Calculated properties

crystal, space group, system, functional, remark, result
CoSi2, "Fm-3m, no. 225", Al_{i} defect, RPBE, not checked against measurements, "formation energy relative to the most stable Al site in the extreme Co-rich limit, where a native defect has zero formation energy 1.20 eV; formation energy relative to the most stable Al site in the extreme Si-rich limit, where a native defect has zero formation energy 0.74 eV; formation energy above that of the most favorable Al site, for chemical potentials at the middle of their allowed range 0.97 eV"
NbSi2, "P6222, no. 180", Al_{Si} defect, r2SCAN, not checked against measurements, "formation energy relative to the most stable Al site in the extreme Nb-rich limit, where a native defect has zero formation energy 0.00 eV; formation energy relative to the most stable Al site in the extreme Si-rich limit, where a native defect has zero formation energy 1.70 eV; formation energy above that of the most favorable Al site, for chemical potentials at the middle of their allowed range 0.00 eV"
MoSi2, I4/mmm, Al on Si's site, RPBE, not checked against measurements, "formation energy relative to the most stable Al site in the extreme Mo-rich limit, where a native defect has zero formation energy 0.00 eV; formation energy relative to the most stable Al site in the extreme Si-rich limit, where a native defect has zero formation energy 1.22 eV; formation energy above that of the most favorable Al site, for chemical potentials at the middle of their allowed range 0.00 eV"